First-principles data

Pt3Nb (Pmmn), at T = 600 K
functional: r²SCAN
wavenumber below which vibrational modes carry 50% of the heat current: 62 1/cm
wavenumber below which vibrational modes carry 90% of the heat current: 132 1/cm

Sr2CeO4 (Pbam), at 600 K
functional: r²SCAN
wavenumber below which vibrational modes carry 50% of the heat current: 62 1/cm
wavenumber below which vibrational modes carry 90% of the heat current: 172 1/cm

YKGeS4 (P21), at T = 300 K
functional: r²SCAN+rVV10
wavenumber below which vibrational modes carry 50% of the heat current: 37 1/cm
wavenumber below which vibrational modes carry 90% of the heat current: 131 1/cm

hexagonal ScMnO3, at T = 300 K
functional: r²SCAN+U
wavenumber below which vibrational modes carry 50% of the heat current: 87 1/cm
wavenumber below which vibrational modes carry 90% of the heat current: 213 1/cm